Calculated properties

SnGe₂S₃ in No. 8; PET-OMAD-S (machine-learned potential) (remark: doubtful: it relaxed to a cell whose proportions differ from the given one's by over 8%); G_VRH: 24.43 GPa; polycrystalline Young's modulus (Hill): 62.01 GPa; VRH Poisson's ratio: 0.269; isotropic aggregate VP: 4.022 km/s; polycrystalline transverse sound velocity: 2.261 km/s; Debye temperature ΘD from the average sound velocity: 272.1 K
Si₃Ge₂Sn in No. 156; DFT-LDA (remark: doubtful); G_VRH: 18.40 GPa; polycrystalline Young's modulus (Hill): 50.93 GPa; C11: 98.61 GPa; C12: 80.47 GPa; C13: 33.66 GPa; C33: 166.5 GPa
AuAl in No. 166; SevenNet-0 (machine-learned potential); G_VRH: 15.86 GPa; polycrystalline Young's modulus (Hill): 45.51 GPa; C11: 118.8 GPa; C12: 104.9 GPa; C13: 110.5 GPa; C33: 202.8 GPa
InAlAsP in No. 31, at the lattice parameters of InGaAsP; PET-OMat-S (machine-learned potential); G_VRH: 34.96 GPa; polycrystalline Young's modulus (Hill): 87.95 GPa